First-principles data

formula; space group; case; theory; remark; result
chalcopyrite magnesium germanium arsenide; -; at 1 GPa; DFT (r2SCAN); -; volume 24.2 Å³ per atom
FeNi2B; Pnma; -; TM; -; magnetic moment 0.72 μB per atom
In3Al3P4As2; P3m1; +2% biaxial strain in the (0001) plane; DFT (PBEsol); -; "hole mass (harmonic mean over directions) 0.218 m_e; energy relative to the unstrained cell 8.273 meV/atom; mean in-plane stress, positive in tension 2.845 GPa"
Mg6TiO8; Fm-3m; +2% uniaxial strain along [001], other dimensions held; hybrid DFT (HSE06); without LO-TO splitting; highest zone-center phonon 679 cm⁻¹
VAu2; Cmcm; -; PBEsol+DMFT; -; "largest lasting moment of a d shell in the paramagnet 2.299 μB; largest instantaneous moment of a d shell 2.777 μB"
Ca6AlSnO2; Fm-3m; +3% biaxial strain in the (001) plane; DFT (r2SCAN); -; "density 3.000 g/cm³; mean distance to the nearest neighbour 2.614 Å; shortest distance from Sn to its first shell of neighbours 3.415 Å; longest distance from Sn to its first shell of neighbours 3.515 Å; strain normal to the (001) plane -2.962 %"
SrSn2Sb2; R-3m; -; mBEEF; -; theoretical band gap 0.00 eV
LuGaSn2; P4/nmm; -; DFT (PBEsol); -; density of states within about 0.2 eV of the Fermi level 0.414 states/eV per atom
Fe2PtMnNi4; P4/mmm; -; DFT (PBEsol); -; formation energy -0.05 eV per atom
Zn4Pd6SnPb; C2/m; -; PET-OMat-S (machine-learned potential); -; volume 16.3 Å³ per atom
ZnAlNO; Pmc2_1; -; hybrid DFT (HSE06); -; formation energy -1.61 eV per atom
NbCr2B4; Immm; -; DFT (r2SCAN); -; formation energy -0.49 eV per atom
MoNi3Co2; P-6m2; -; vdW-DF-C09; -; "density of states within about 0.2 eV of the Fermi level 1.116 states/eV per atom; spin polarisation near the Fermi level -48.14 %; largest spin moment on one atom 1.590 μB"
AuBiTe; C2/c; +2.4% biaxial strain in the (001) plane, other dimensions held; DFT (r2SCAN); -; "energy relative to the unstrained cell 7.309 meV/atom; mean in-plane stress, positive in tension 1.503 GPa"
Li2MgSnSe4; I-4; -; TASK; doubtful; electron effective mass 0.81 electron masses
LaCoPb; P4/nmm; -; MACE-MPA-0 (machine-learned potential); -; "shear modulus (Hill average) 21.42 GPa; Young's modulus (Hill average) 56.77 GPa; elastic constant C11 99.01 GPa; elastic constant C12 41.34 GPa; elastic constant C13 29.34 GPa; elastic constant C33 91.06 GPa"
FePd4Ni4; I4/mmm; -3% biaxial strain in the (110) plane; DFT (PBEsol); -; volume 12.2 Å³ per atom
CrNb2CN2; I4/mmm; -; DFT (PBEsol); -; bulk modulus 266 GPa
calcium selenide; Pm-3m; -; DFT (PBEsol); -; hole mass (harmonic mean over directions) 0.287 m_e
IrAlO4; I4_1md; -1% uniaxial strain along [110]; DFT (r2SCAN); -; theoretical band gap 0.00 eV
CsY5S8; C2/m; -; hybrid DFT (HSE06); doubtful: it includes the strain energy of another functional's geometry; formation energy -2.26 eV per atom
InAlCl6; C2; +1% uniaxial strain along [100]; EV93; -; "onset of strong absorption (10 per μm) 4.645 eV; reflectance at 589 nm 9.016 %; refractive index at 589 nm 1.858; extinction coefficient at 589 nm 0.000; refractive index at 193 nm 2.281; extinction coefficient at 193 nm 0.283"
HfZr2O; C2; at 9 GPa; DFT (PBEsol); -; volume 16.3 Å³ per atom
CaPS3; R-3; +4.5% uniaxial strain along [1-100], other dimensions held; r2SCAN+D3(BJ); -; "energy relative to the unstrained cell 10.10 meV/atom; uniaxial stress, positive in tension 3.065 GPa"